DFT results

Formula & Space group & Case & Theory & Result \\
\hline
AgCu$_{2}$Sn(1 0 0) surface & Pmmn & 6.6 Å film & PBEsol & mean distance to the nearest neighbour 2.668 Å; distance between the film's outermost nuclei 4.880 Å; shortest distance between two atoms 2.562 Å \\
WGeSi(1 0 0) surface & I4mm & 6.6 Å film & PBE & mean distance to the nearest neighbour 2.592 Å; distance between the film's outermost nuclei 5.219 Å; shortest distance between two atoms 2.538 Å \\
Si2As2O & Cmc21 & (010) surface, 9.5 Å film & PBEsol & mean distance to the nearest neighbour 1.937 Å; distance between the film's outermost nuclei 6.033 Å; shortest distance between two atoms 1.663 Å \\
tetrataenite (NiFe) & - & (1 1 0) face, 5.2 Å film & PBEsol & mean distance to the nearest neighbour 2.437 Å; distance between the film's outermost nuclei 3.457 Å; shortest distance between two atoms 2.424 Å \\
As$_{2}$Se$_{3}$ & P2$_{1}$/c & atomically thin sheet, 1 layer & PBE+D3(BJ) & mean distance to the nearest neighbour 2.416 Å; height between the outermost atoms 2.974 Å; lattice constant a 4.187 Å; lattice constant b 12.07 Å \\
Ta$_{2}$S$_{5}$(0 1 0) surface & Pmmn & 21.9 Å film & PBEsol & mean distance to the nearest neighbour 2.266 Å; distance between the film's outermost nuclei 20.61 Å; shortest distance between two atoms 2.161 Å \\
BiSb$_{3}$SeTe$_{5}$ & Cm & atomically thin sheet, 3 layers & PBE+D3(BJ) & mean distance to the nearest neighbour 2.971 Å; height between the outermost atoms 27.34 Å; mean spacing of the layers 9.936 Å \\
ordered ZnS$_{0.5}$Se$_{0.5}$(11$\bar{2}$0) surface & P3m1 & 5.9 Å film & PBE & mean distance to the nearest neighbour 2.333 Å; distance between the film's outermost nuclei 4.365 Å; shortest distance between two atoms 2.268 Å \\